Q: What does r2SCAN give for TaRu3 (space group P63/mmc)?
A: The formation energy is -0.2 eV per atom.

Task: estimate the PBEsol result for TiTaCN (space group R-3m, No. 166).
Answer: formation energy -1.2 eV per atom

Task: estimate the vdW-DF2 result for ordered NaVBr2.5Cl0.5 (space group Amm2, No. 38) (remark: not the ground state).
Answer: formation energy -1.3 eV per atom

Task: estimate the PBEsol result for ordered CdSn0.5Si0.5As2 (space group I-42m, No. 121).
Answer: formation energy -0.1 eV per atom

Q: What does r2SCAN+rVV10 give for Sn3S2Se2Te2 (space group P3m1, No. 156)?
A: The formation energy is -0.3 eV per atom.

Task: estimate the r2SCAN result for NaCaSb (space group F-43m, No. 216).
Answer: formation energy -1.0 eV per atom

Task: estimate the LDA result for TaPtCu4 (space group F-43m, No. 216) (remark: doubtful: it includes the strain energy of another functional's geometry).
Answer: formation energy -0.2 eV per atom

Q: What does BEEF-vdW give for Al6SbAsTe4 (space group C2/m)?
A: The formation energy is -0.1 eV per atom.

Task: estimate the LAK result for stannite Cu2CdGeSe4 (remark: doubtful: it includes the strain energy of another functional's geometry).
Answer: formation energy -0.4 eV per atom

Task: estimate the vdW-DF-cx result for ZnSnBi2 (space group I-42d, No. 122) (remark: doubtful: it includes the strain energy of another functional's geometry).
Answer: formation energy 0.1 eV per atom

Q: What does MACE-MPA-0 (machine-learned potential) give for Mg2Lu3In (space group P-3m1, No. 164)?
A: The formation energy is -0.2 eV per atom.

Q: What does LDA give for Y2Mn2FeCoGe4 (space group C222, No. 21) (remark: doubtful: it includes the strain energy of another functional's geometry)?
A: The formation energy is -0.5 eV per atom.